Calculated properties

When CaLaPt8Ga2 (P6/mmm, hexagonal) is calculated with r²SCAN, the cell volume per atom is 18.2 Å³ per atom. We ran r²SCAN on SrRh6SiSb3 (P-6m2, hexagonal) and found that its cell volume per atom is 17.4 Å³ per atom. We ran r²SCAN on VCrGa (P3m1, trigonal) and found that its cell volume per atom is 13.5 Å³ per atom. We ran r²SCAN on Ca2Pt4Ge3Si (P-4m2, tetragonal) and found that its cell volume per atom is 18.4 Å³ per atom. When ZrNiPtZn (F-43m, cubic) is calculated with r²SCAN, the cell volume per atom is 15.3 Å³ per atom. When Ca3N4 (C2/m, monoclinic) is calculated with r²SCAN, the cell volume per atom is 15.4 Å³ per atom. We ran r²SCAN on RaNbO3 (Pm-3m, cubic) and found that its cell volume per atom is 14.2 Å³ per atom. When Ba2RhPt3Ga4 (P-4m2, tetragonal) is calculated with r²SCAN, the cell volume per atom is 20.7 Å³ per atom. When LuPd2Ge (Pnma, orthorhombic) is calculated with r²SCAN, the cell volume per atom is 17.6 Å³ per atom. We ran r²SCAN on Sc2FeRhGa4 (Amm2) and found that its cell volume per atom is 16.3 Å³ per atom. When Ni3PtTe8 (C2/m, monoclinic) is calculated with r2SCAN+rVV10, the cell volume per atom is 23.3 Å³ per atom. When Ti2NbZn3 (P4/mmm, tetragonal) is calculated with r²SCAN, the cell volume per atom is 15.5 Å³ per atom. When NiMn3Cl8 (C222, orthorhombic) is calculated with r2SCAN+U, the cell volume per atom is 23.0 Å³ per atom. We ran r2SCAN+U on Cu2ZnOsO6 (C2/c, monoclinic) and found that its cell volume per atom is 11.3 Å³ per atom. We ran r2SCAN+U+rVV10 on NaLiCoCl4 (C2) and found that its cell volume per atom is 22.2 Å³ per atom. We ran r²SCAN on Ti5CrSb2 (I4/mcm, tetragonal) and found that its cell volume per atom is 17.7 Å³ per atom.